DFT results

Calculations on intermetallic Nb3Ni2 (P6_3/mmc, #194) (+2.25% [11-20]/[0001] shear strain) with HSEsol yield a theoretical VBM–CBM gap of 0.00 eV.

With r2SCAN+rVV10, we obtain for CO2 (carbon dioxide) (Cmce, #64) (pressurized to 0.5 GPa) a theoretical VBM–CBM gap of 7.27 eV.

With WC, we obtain for Ag2BiGaS4 (silver bismuth gallium sulfide) (I-42m, #121) a theoretical VBM–CBM gap of 0.58 eV.

Calculations on Ga3In2N2Sb3 (R3m, #160) with GAM yield a theoretical VBM–CBM gap of 0.00 eV.

With DFT-r2SCAN, we obtain for In8N2AsP3Sb2 (C2) a theoretical VBM–CBM gap of 0.00 eV.

With DFT-PBEsol, we obtain for AsBiLaLu (R3m, #160) (lattice fixed to that of LaLuSbBi) a theoretical VBM–CBM gap of 0.00 eV.

With HISS, we obtain for intermetallic Nb6Cr5Ni (Immm, #71) (lattice fixed to that of Nb6Mo5Ni) a theoretical VBM–CBM gap of 0.00 eV.

With r2SCAN+D3(BJ), we obtain for C6H8N2O2Se (P21/c) (on the lattice of C6H8N2O2S) a theoretical VBM–CBM gap of 2.99 eV.

With DFT (LDA), we obtain for ordered Mg0.5Cd0.5Cl (C2/m, #12) a theoretical VBM–CBM gap of 0.43 eV.

With HSE12, we obtain for Li2AgAsSeS3 (Cm) (+2.4% biaxial strain in the (100) plane) a theoretical VBM–CBM gap of 2.80 eV.

Calculations on Cr2Te3 (chromium(III) telluride) (R-3, #148) with PBEsol+SOC yield a theoretical VBM–CBM gap of 0.00 eV.

With DFT-HSE06, we obtain for β-molybdenum digermanide (I4/mmm, #139) ((100)-plane biaxial strain: +2.4%, cell clamped out of plane) a theoretical VBM–CBM gap of 0.00 eV. Experiment gives unstrained MoGe2 (phase not stated) a band gap of 0 eV (metallic, no gap).

With HISS, we obtain for intermetallic V6MnCo (Cmmm, #65) (pressurized to 10 GPa) a theoretical VBM–CBM gap of 0.00 eV.

Calculations on Sn2PtSe6 (P-3m1) (on the lattice of Sn2PtS6) with BEEF-vdW yield a theoretical VBM–CBM gap of 0.26 eV.

With HISS, we obtain for intermetallic V2Ni2Au (P4/mbm, #127) a theoretical VBM–CBM gap of 0.00 eV.

With r2SCAN+D3(BJ), we obtain for SbCl5 (P21/c) a theoretical VBM–CBM gap of 2.07 eV.